When a neutral C interstitial in Mg2YAg (F-43m) (32-atom cell, from the pure elements) is calculated with r²SCAN, the formation enthalpy is 1.06 eV. When neutral barium on the strontium site in AlPdSrBa (R3m, rhombohedral) (28-atom cell, chemical potentials of the pure elements) is calculated with GGA-PBEsol, the formation enthalpy is 0.04 eV. When neutral rhodium on the titanium site (next to 4 Pd, 1 Rh and 9 Ti) in PdRhTi<sub>4</sub> (P4/mmm, tetragonal) (54-atom cell, chemical potentials of the pure elements) is calculated with r²SCAN, the formation enthalpy is -0.15 eV. We ran r²SCAN on a neutral cobalt monovacancy (next to 5 Co, 3 Ge and 3 Si) in Co<sub>7</sub>Ge<sub>2</sub>Si<sub>2</sub> (P-6m2, hexagonal) (33-atom cell, chemical potentials of the pure elements) and found that its formation enthalpy is 1.02 eV. When a neutral aluminum monovacancy (5-fold site) in Al<sub>2</sub>PdPtCa (P4/nmm, tetragonal) (30-atom cell, chemical potentials of the pure elements) is calculated with r²SCAN, the formation enthalpy is 1.88 eV. When a neutral cerium monovacancy in Rh<sub>3</sub>CeB<sub>2</sub> (P6/mmm, hexagonal) (36-atom cell, chemical potentials of the pure elements) is calculated with OFR2 (remark: doubtful: it includes the strain energy of another functional's geometry), the formation enthalpy is 3.16 eV. We ran r²SCAN on a neutral oxygen monovacancy in NiScNO (Pmmm, orthorhombic) (32-atom cell, chemical potentials of the pure elements) and found that its formation enthalpy is 4.29 eV. We ran HSE on a neutral chromium monovacancy in Cr<sub>4</sub>MnMgSe<sub>8</sub> (F-43m, cubic) (28-atom cell, chemical potentials of the pure elements) (remark: doubtful: it includes the strain energy of another functional's geometry) and found that its formation enthalpy is 5.15 eV.